Computed values

- LaTaGe, thin (100)-oriented layer, thickness: approx. 8 Å, indexing: ordered cell, substitution: Ce for outermost La: PBEsol vacuum work function 3.5 eV
- Mg<sub>2</sub>La<sub>3</sub>In (1 0 1) surface (P4/mmm, #123), 14.8 Å thick film: optB86b-vdW (remark: doubtful: it includes the strain energy of another functional's geometry) surface energy γ 1.0 J/m²
- Y<sub>2</sub>CoIn (Cmcm, #63): PBEsol mean density of states in a window of roughly ±0.4 eV centred on E<sub>F</sub> 0.827 states/eV per atom
- BaCuSn (P6<sub>3</sub>/mmc, #194), neutral tin self-interstitial (Sn<sub>i</sub>), 24 atoms per supercell: rev-vdW-DF2 (remark: doubtful: a label or description may not fit the structure that was computed) mean density of states in a window of roughly ±0.4 eV centred on E<sub>F</sub> 0.581 states/eV per atom